DFT results

AlInAs₂ (11-20) in P3m1, 8.3 Å thin film | GGA-PBEsol | surface energy: 0.56 J/m²
Mg2ZrTi in P4mm, (110) surface, 6.3 Å film | EAM (force field) | surface energy: 1.02 J/m²
Hg2ZnTe3 in P3m1, (11-20) surface, 9.0 Å film | r2SCAN+D3(BJ)-ATM | surface energy: 0.24 J/m²
SnAgMg (110) in I4/mmm, 6.8 Å thin film | HSE (remark: doubtful: it includes the strain energy of another functional's geometry) | surface energy: 0.69 J/m²
Ga3PAs2 in Cmc21, (010) surface, 10.2 Å film | HSE | surface energy: 0.58 J/m²
Zn₄Cr (110) in I4/m, 12.6 Å thin film | r²SCAN | surface energy: 1.03 J/m²
SnZn₃Ca₄ (10-10) in R-3m, 4.5 Å thin film | r²SCAN | surface energy: 0.77 J/m²
SnPtY (10-10) in P-62m, 6.4 Å thin film | PET-OMat-S (machine-learned potential) | surface energy: 1.14 J/m²
AgMo₆ (100) in Fmmm, 7.8 Å thin film | optPBE-vdW (remark: doubtful: it includes the strain energy of another functional's geometry) | surface energy: 2.71 J/m²
ZnCd₂PbSe₄ (010) in Cm, 10.6 Å thin film | r2SCAN+SOC (remark: doubtful: it includes the strain energy of another functional's geometry) | surface energy: 0.19 J/m²
CuAuBa₂ (010) in Amm2, 6.8 Å thin film | AM05 (remark: doubtful: it includes the strain energy of another functional's geometry) | surface energy: 0.82 J/m²
InMgLiO₃ (010) in Imm2, 6.4 Å thin film | SCAN (remark: doubtful: it includes the strain energy of another functional's geometry) | surface energy: 1.04 J/m²
TaNbN in P21/m, (010) surface, 7.7 Å film | PET-OMAD-S (machine-learned potential) | surface energy: 2.79 J/m²
PtGeSb (010) in P2₁/c, 9.7 Å thin film | SG4 (remark: doubtful: it includes the strain energy of another functional's geometry) | surface energy: 1.21 J/m²
HfSc₄N₄ (10-11) in R-3m, 11.0 Å thin film | GGA-PBEsol | surface energy: 2.51 J/m²
GaCu₂AgS₄ (010) in Pmn2₁, 12.7 Å thin film | r²SCAN | surface energy: 0.52 J/m²
Sn₂La₅Ge (010) in Pbam, 6.3 Å thin film | PET-OMat-S (machine-learned potential) | surface energy: 0.78 J/m²
iron diboride (10-10) in P6₃/mmc, 4.8 Å thin film | optPBE-vdW (remark: doubtful: it includes the strain energy of another functional's geometry) | surface energy: 2.52 J/m²
V₂CSn MAX phase (11-20), 4.6 Å thin film | HSE (remark: doubtful: it includes the strain energy of another functional's geometry) | surface energy: 2.10 J/m²
SnRh₃ (111) in Pm-3m, 11.3 Å thin film | r²SCAN | surface energy: 1.42 J/m²
PtMg₂Sr (001) in Cmcm, 16.2 Å thin film | r2SCAN+SOC (remark: doubtful: it includes the strain energy of another functional's geometry) | surface energy: 0.76 J/m²
RhGe₄ (10-10) in P3₁21, 14.3 Å thin film | HSE (remark: doubtful: it includes the strain energy of another functional's geometry) | surface energy: 1.09 J/m²
Ti3RhPt2 in P4/mmm, (110) surface, 8.0 Å film | HSE (remark: doubtful: it includes the strain energy of another functional's geometry) | surface energy: 2.18 J/m²
Ti2NbRu6Al3 in P-3m1, (10-10) surface, 11.1 Å film | PET-MAD-S 1.6 (machine-learned potential) | surface energy: 3.04 J/m²